DFT-PBE gives TiZrHf6O16 in Amm2 (remark: doubtful) a reciprocal of the direction-averaged inverse hole effective mass of 1.650 m_0.
DFT-r2SCAN gives SnSi2Ge3 in Cmc21 a reciprocal of the direction-averaged inverse hole effective mass of 0.140 m_0 and a mixing enthalpy with respect to P63mc SiGe and P63mc SnGe of 10.37 meV/atom.
DFT-r2SCAN gives MgGeN2 in R3m (remark: doubtful) a reciprocal of the direction-averaged inverse hole effective mass of 0.561 m_0.
DFT-PBEsol gives AlIn4P4Sb in I-4 a reciprocal of the direction-averaged inverse hole effective mass of 0.150 m_0, a Voigt–Reuss–Hill shear modulus of 31.94 GPa, a Hill Young's modulus E_H of 82.39 GPa, a single-crystal elastic constant C11 of 101.2 GPa and a single-crystal elastic constant C12 of 43.46 GPa.
DFT (LDA) gives Mg2GeSiN4 in P21 a reciprocal of the direction-averaged inverse hole effective mass of 1.545 m_0.
PBE+D3(BJ) predicts that a sheet of Hg3B2O6 in R-3c (2L) (remark: doubtful) has a reciprocal of the direction-averaged inverse hole effective mass of 3.930 m_0.
DFT-PBE predicts that SnSiO4 in C2 (remark: doubtful) has a reciprocal of the direction-averaged inverse hole effective mass of 2.091 m_0.
DFT (LDA) gives BaSrHfSnO6 in P2/m (remark: doubtful) a reciprocal of the direction-averaged inverse hole effective mass of 1.135 m_0.
DFT-PBE gives Pt2HfS6 in C2/m a reciprocal of the direction-averaged inverse hole effective mass of 1.064 m_0.
mBJ predicts that TiHf2Pb3O9 in P3m1 has a reciprocal of the direction-averaged inverse hole effective mass of 0.754 m_0.
DFT-PBE predicts that MoSeTe in P63mc has a reciprocal of the direction-averaged inverse hole effective mass of 1.072 m_0.
DFT (LDA) predicts that BiSb3SSe5 in Cm (remark: doubtful: the gap is so narrow that the bands may be inverted) has a reciprocal of the direction-averaged inverse hole effective mass of 0.316 m_0.
DFT-r2SCAN predicts that In2PBr in Pmn21 has a reciprocal of the direction-averaged inverse hole effective mass of 0.424 m_0.
rev-vdW-DF2 predicts that Pt2SnS2Se4 in C2 has a reciprocal of the direction-averaged inverse hole effective mass of 0.453 m_0.
PBE+D3(BJ) gives Ga4N3Cl3 in Cm (remark: doubtful) a reciprocal of the direction-averaged inverse hole effective mass of 5.657 m_0.
DFT-PBEsol gives GaAlY2Sc4N8 in Fmmm a reciprocal of the direction-averaged inverse hole effective mass of 0.355 m_0 and a mixing enthalpy with respect to Pmmm Sc2YGaN4 and Pmmm Sc2YAlN4 of -1.997 meV/atom.
DFT (LDA) predicts that Bi2Y2Se3Te3 in Cm has a reciprocal of the direction-averaged inverse hole effective mass of 0.362 m_0.
DFT-PBEsol predicts that PbZrSn2O8 in Cmm2 has a reciprocal of the direction-averaged inverse hole effective mass of 1.651 m_0 and a mixing enthalpy with respect to Cmmm PbSn3O8 and Cmmm PbZr3O8 of 10.59 meV/atom.
r²SCAN+rVV10 predicts that Cd4Mg2SSe5 in P3m1 has a reciprocal of the direction-averaged inverse hole effective mass of 0.420 m_0.
DFT-PBEsol predicts that MoTiSrBa2O8 in R3m (remark: doubtful) has a reciprocal of the direction-averaged inverse hole effective mass of 1.545 m_0.
DFT-r2SCAN predicts that Ga3InP3Sb in P1 has a reciprocal of the direction-averaged inverse hole effective mass of 0.163 m_0.
DFT-PBE gives Y4O4Br3Cl in I4mm a reciprocal of the direction-averaged inverse hole effective mass of 1.028 m_0.
PBE+D3(BJ) gives a sheet of ε-InSe (2L) (remark: doubtful) a reciprocal of the direction-averaged inverse hole effective mass of 2.275 m_0.
DFT-PBEsol predicts that Li3NaC2O6 in C2/m (remark: doubtful) has a reciprocal of the direction-averaged inverse hole effective mass of 3.747 m_0.